DFT results

compound & space group & system & method & remark & result & observed \\
\hline
GeSbS$_3$ & R-3, rhombohedral & neutral Sb vacancy & r2SCAN+rVV10 & - & change of the net moment by a vacancy 0.00 μB & - \\
LaSbSe$_4$ & P2$_1$/m, monoclinic & - & r2SCAN+D4 & - & formation energy -1.04 eV/atom & - \\
(101)-oriented YHoLi$_2$Te$_4$ surface & P2/m, monoclinic & - & r²SCAN & may be polar & surface energy 0.44 J/m2 & - \\
GaZn$_2$O$_2$N & Cmc2$_1$, orthorhombic & - & HSE06 & - & calculated band gap 2.61 eV & - \\
WMoTeSe3 & Pmn21 & - & HSE06 & - & volume 24.1 Å³/atom & - \\
GaS & C2/c, monoclinic & - & r2SCAN+rVV10 & - & formation energy -0.54 eV/atom & GaS (P63/mmc): formation enthalpy -209.2 kJ/mol (298 K) \\
La$_3$O$_4$ & R-3m, rhombohedral & - & r²SCAN & - & density 6.76 g/cm³; energy above competing phases 80 meV/atom; cohesive energy 6.74 eV/atom; states at Fermi level 0.33 per eV per atom & - \\
(110)-oriented PtBaSb surface & I4$_1$md, tetragonal & - & r²SCAN & - & surface energy 0.64 J/m2 & - \\
V$_2$BeBi$_2$O$_9$ & Cmc2$_1$, orthorhombic & - & r2SCAN+rVV10 & - & density 6.60 g/cm³; energy above competing phases 155 meV/atom; cohesive energy 5.32 eV/atom & - \\
Hg$_3$MgS$_4$ & P-43m, cubic & - & HSE06 & - & calculated band gap 1.37 eV & - \\
ZnMo$_3$Si$_5$ & I4mm, tetragonal & - & r²SCAN & - & density 6.66 g/cm³; cohesive energy 4.91 eV/atom; states at Fermi level 0.626 per eV per atom & - \\
(010)-oriented Th$_2$La$_3$NaRb$_6$O$_{12}$ surface & Pnnm, orthorhombic & - & r²SCAN & - & semilocal ionisation energy 1.80 eV; semilocal electron affinity -2.21 eV & - \\